LDA gives AgAlSSe (Cc, #9) an electron effective mass m* of 0.17 m_e. LAK gives Mg₁₀TlGa (C2, #5) a DOS within ~0.4 eV of EF of 0.338 states/eV per atom.